Calculated properties

A surface Co atom (bonded to 9 Co, and to Ga of the adsorbate; level with the adsorbate-free surface's top heavy atom; one of 3 alike) beside reacted GaMe3 (split into CH3Ga (on Co) and 2 × CH3 (on Co)) on bare Co(0001) surface (adsorbed at an areal density of 1.19/nm²) was studied in r²SCAN ΔSCF on r²SCAN+rVV10 geometries (remark: its lab check passed, but had no case like this; its calibration, in a metal, may not carry over; other products may be lower; about the mean of a spin-split line), where its Co 2p3/2 BE (vs. E_F, one-point calibration to experiment) equals 778.36 eV.